{"formula": "GaN", "case": "interstitial Rh (Rh_{i}), M_tot = 1 μ_B at q = +2, M_tot = 2 μ_B at q = +1", "xc": "HSE06 hybrid DFT", "offset ΔQ of the potential energy curve minima for charge states +2 and +1 [amu^½ Å]": 2.64, "largest atomic displacement between the +2 and +1 charge states [angstrom]": 0.14}
{"formula": "Si", "case": "substitutional N (NSi), M_tot = 1 μ_B at q = 0, M_tot = 0 μ_B at q = -1", "xc": "DD-r²SCAN", "offset ΔQ of the potential energy curve minima for charge states 0 and -1 [amu^½ Å]": 1.84, "largest atomic displacement between the 0 and -1 charge states [angstrom]": 0.25}
{"formula": "monoclinic HfO2", "case": "Hg replacing Hf (HgHf), M_tot = 1 μ_B at q = -1, M_tot = 0 μ_B at q = -2", "xc": "r2SCAN meta-GGA", "offset ΔQ of the potential energy curve minima for charge states -1 and -2 [amu^½ Å]": 2.51, "largest atomic displacement between the -1 and -2 charge states [angstrom]": 0.12}
{"formula": "β-N4Si3", "sg": "P6_3/m, no. 176", "case": "interstitial Ir (Ir_{i}), total spin moment of 1 μB in the -2 charge state and 0 μB in the -3 charge state, with a metastable structure in the -2 charge state", "xc": "DD-r²SCAN", "remark": "one charge is never the lowest (negative U)", "offset ΔQ of the potential energy curve minima for charge states -2 and -3 [amu^½ Å]": 3.48, "largest atomic displacement between the -2 and -3 charge states [angstrom]": 0.26}
{"formula": "low quartz (O2Si)", "case": "O monovacancy (VO), total spin moment of 1 μB in the +1 charge state and 0 μB in the 0 charge state, with a metastable structure in the +1 charge state", "xc": "HISS", "remark": "one charge is never the lowest (negative U)", "offset ΔQ of the potential energy curve minima for charge states +1 and 0 [amu^½ Å]": 2.82, "largest atomic displacement between the +1 and 0 charge states [angstrom]": 0.30}
{"formula": "4H-CSi", "sg": "P6_3mc, no. 186", "case": "Ir replacing Si (IrSi), hexagonal Si site, spin moment 1 μB in charge state 0 and 2 μB in charge state -1", "xc": "HSE06 hybrid DFT", "offset ΔQ of the potential energy curve minima for charge states 0 and -1 [amu^½ Å]": 0.70, "largest atomic displacement between the 0 and -1 charge states [angstrom]": 0.07}